| Crystal | Symmetry | System | Method | Remark | Substitutional energy [eV] |
|---|---|---|---|---|---|
| ordered PtS0.25Se1.5Te0.25 | P3m1, trigonal | As_Se (site 3 of 6), 1/24 substitution | optB88-vdW | doubtful: it includes the strain energy of another functional's geometry | 0.23 |
| MgSnBi2 | R3m | Sb substituting for Sn, 1 in 7 | GGA-PBE | - | 0.21 |
| ordered Si0.5Ge0.4Sn0.1 | Imm2, orthorhombic | Sb_Ge (next to 4 Ge), 1/20 substitution | GGA-PBEsol | doubtful: it includes the strain energy of another functional's geometry | 0.79 |
| LaVGe3 | P63/mmc | K substituting for La, 1 in 6 | GGA-PBEsol | - | 2.67 |
| indium(II) telluride | P63/mmc, hexagonal | Pb_In, (0001)-oriented, in-plane biaxial strain of -1.2%, 1 of 16 sites doped | LDA | doubtful: it includes the strain energy of another functional's geometry | 0.93 |
| alpha-cristobalite GeO2 | P41212 | Sb substituting for Ge, 1 in 8 | GGA-PBEsol | doubtful | 2.47 |
| Ta2NbN3 | R32, rhombohedral | Hf_Ta, 1/8 substitution | optB88-vdW | doubtful: it includes the strain energy of another functional's geometry | -0.50 |
| Sc3NTe3 | P-62m, hexagonal | S_N, 1/4 substitution | GGA-PBEsol | - | 0.56 |
| CuAu-ordered GaP0.5As0.5 | P-4m2, tetragonal | Si_P, 1/8 substitution | vdW-DF | doubtful: it includes the strain energy of another functional's geometry | 1.40 |
| gray tin (elemental tin) | - | Si_Sn, 1/32 substitution | GGA-PBEsol | - | 0.43 |
| tantalum trialuminide | Cmmm, orthorhombic | Hf_Ta, 1/9 substitution | GGA-PBEsol | - | -0.41 |
| barium diazenide | C2/c, monoclinic | Se_N, 1/16 substitution | r²SCAN | - | 0.46 |
| CdI2-type hafnium disulphide | - | I_S, (0001)-oriented, in-plane biaxial strain of +1.6%, 1 of 18 sites doped | PBE+D3(BJ) | - | 0.83 |
| Ru3RhAl4 | Im-3m, cubic | Cu_Rh, 1/4 substitution | r²SCAN+rVV10 | - | 1.28 |
| Hf3ZrSe8 | P2/m | S substituting for Se (site 2 of 4), 1 in 16 | r²SCAN+D3(BJ) | - | -0.48 |
| ordered Hf0.75Ti0.25C | Cmmm, orthorhombic | Zr_Ti, 1/4 substitution | r²SCAN | doubtful: it includes the strain energy of another functional's geometry | -0.20 |
| Zn2SnGeO6 | R3 | N substituting for O (4-fold site), 1 in 24 | r²SCAN | doubtful: it includes the strain energy of another functional's geometry | 4.52 |
| tin monocarbide | P63mc, hexagonal | In_Sn (site 2 of 2), 1/16 substitution | PBE+D3(BJ) | doubtful: it includes the strain energy of another functional's geometry | 1.18 |
| β-carborundum | - | In_Si, 1/16 substitution | r²SCAN | doubtful: it includes the strain energy of another functional's geometry | 4.40 |
| TaWN2 | Pmm2, orthorhombic | Ru_Ta (site 2 of 2), 1/6 substitution | r²SCAN+SOC | doubtful: it includes the strain energy of another functional's geometry | 2.77 |
| NiAl | R-3m | Fe substituting for Ni, under +1.6% of biaxial strain in the (0001) plane ({111} on the underlying cubic axes), 1 in 16 | SevenNet-l3i5 (machine-learned potential) | - | 0.43 |
| ordered Hf0.5Ti0.5C | P4/mmm, tetragonal | vanadium on the Ti site, 1/8 substitution | GGA-PBEsol | - | 1.16 |
| WSSe | - | Br_Se in a sheet, 1/12 substitution | MACE-MPA-0+D3(BJ) (machine-learned potential) | - | 0.51 |
| Ga5AlPAs5 | Pm | Fe substituting for Ga (site 1 of 5), 1 in 10 | revPBE | doubtful: it includes the strain energy of another functional's geometry | 1.73 |
| ZrTi2N3 | P-3m1 | Mo substituting for Zr, 1 in 4 | PET-OMAD-S (machine-learned potential) | - | 3.02 |
| CuBiSCl2 | Cmcm | Se substituting for S, 1 in 6 | r²SCAN+rVV10 | doubtful: it includes the strain energy of another functional's geometry | 0.24 |
| TiMoS4 | P-6m2, hexagonal | As_S (next to 3 Mo), 1/16 substitution | LDA | - | 1.94 |
| WC-type niobium mononitride | P-6m2, hexagonal | Cl_N, 1/18 substitution | LAK | doubtful: it includes the strain energy of another functional's geometry | 4.73 |
| In6P5As | C222 | Ga substituting for In (next to 1 As and 3 P), 1 in 12 | LDA | doubtful: it includes the strain energy of another functional's geometry | -0.23 |
| Ga4TeSeS2 | P3m1 | Sb substituting for Te, 1 in 4 | LDA | doubtful: it includes the strain energy of another functional's geometry | 0.81 |
| Ca2Au2Pb | P4/mbm, tetragonal | Bi_Pb, 1/6 substitution | GGA-PBEsol | - | -0.38 |
| K2Mg2SbAs | C2/c | Te substituting for As, 1 in 4 | MACE-MPA-0 (machine-learned potential) | - | -0.54 |